First-principles data

hydroxylated monoclinic HfO₂ (1̄11) slab, 2.3 terminal OH and 2.3 bridging OH per nm², 0.8 OH per nm² replaced by F, simulation cell with a 1.31 nm² cross-section parallel to the surface by r2SCAN+rVV10 => VBM of the upper half of the slab vs. vacuum -6.78 eV, lowest unoccupied eigenvalue of the upper half of the slab, aligned to the vacuum level -2.02 eV
AlN(10-10), with one F on each top Al and one H on each top N, after replacing 1.1 N per nm² by 3 F each, 0.93 nm² cell by r2SCAN+rVV10 (remark: a rebuilt layer, which a real surface needn't reach) => VBM of the upper half of the slab vs. vacuum -8.10 eV, lowest unoccupied eigenvalue of the upper half of the slab, aligned to the vacuum level -3.67 eV
hydroxylated β-Ga2O3(010), with 5.8 terminal OH and 5.8 bridging OH per nm², after replacing 11.6 OH per nm² by Cl, 1.37 nm² cell by r2SCAN+rVV10 (remark: a rebuilt layer, which a real surface needn't reach) => VBM of the upper half of the slab vs. vacuum -8.03 eV, lowest unoccupied eigenvalue of the upper half of the slab, aligned to the vacuum level -4.94 eV
rearranged model of OH-containing a-SiO₂ with HF adsorbed at an areal density of 5.5 nm⁻², simulation cell with a 1.45 nm² cross-section parallel to the surface by r2SCAN+rVV10 (remark: a rebuilt layer, which a real surface needn't reach; one patch of a glass that a learned potential made) => VBM of the upper half of the slab vs. vacuum -8.52 eV, lowest unoccupied eigenvalue of the upper half of the slab, aligned to the vacuum level -2.09 eV
4H-SiC(0001), with one H on each top Si atom, after adsorbing 6.1 HF per nm², simulation cell with a 0.98 nm² cross-section parallel to the surface by r2SCAN+rVV10 (remark: a rebuilt layer, which a real surface needn't reach; on the hexagonally stacked one of this polytype's two terraces; this method missed its lab check on level shifts) => VBM of the upper half of the slab vs. vacuum -7.26 eV, lowest unoccupied eigenvalue of the upper half of the slab, aligned to the vacuum level -4.04 eV
fluorinated bixbyite In₂O₃(111) with 3.4 bridging F/nm², after substituting 2 F for each of 0.6 O/nm², simulation cell with a 1.78 nm² cross-section parallel to the surface by r2SCAN+rVV10 => VBM of the upper half of the slab vs. vacuum -7.30 eV, lowest unoccupied eigenvalue of the upper half of the slab, aligned to the vacuum level -5.51 eV
initially clean β-Si₃N₄(101̄0) with 4.5 N/nm² replaced by Cl (3 Cl per N), simulation cell with a 1.32 nm² cross-section parallel to the surface by HSE06//r2SCAN+rVV10 (remark: a rebuilt layer, which a real surface needn't reach) => VBM of the upper half of the slab vs. vacuum -7.96 eV, lowest unoccupied eigenvalue of the upper half of the slab, aligned to the vacuum level -2.23 eV
Si(110):H with one H on every top-layer Si atom, after uptake of 3.2 HCl per nm², simulation cell with a 1.25 nm² cross-section parallel to the surface by r2SCAN+rVV10 (remark: a rebuilt layer, which a real surface needn't reach; this method missed its lab check on level shifts) => VBM of the upper half of the slab vs. vacuum -5.33 eV, lowest unoccupied eigenvalue of the upper half of the slab, aligned to the vacuum level -4.01 eV